{"formula": "a Si vacancy near the interface of HfO2/SiO2 on Si(001)", "case": "4.4 Å into the Si from interface 1, the upper (001) face of Si against SiO2, at a site bonded to 4 Si", "xc": "TASK", "remark": "one site in one model; a nearby site is lower; a lower state of another sort isn't counted; the defect moves or rebonds away from this site; a broken-symmetry spin state; the same calculation in HSE06 missed its lab check", "U_eff = E(q+1) + E(q−1) − 2E(q) at q = -1 [eV]": 0.38}